Computed values

compound, symmetry, system, functional, result
RuNiSi₂(001) surface, P2₁, 4.6-Å-thick slab, DFT-PBEsol, surface energy per unit area 2.1 J/m²
orthorhombic Ta₂NiSe₅, -, "atomically thin sheet, 1-layer-thick film", PBE+D3(BJ), DOS within ~0.2 eV of EF 0.213 states/eV per atom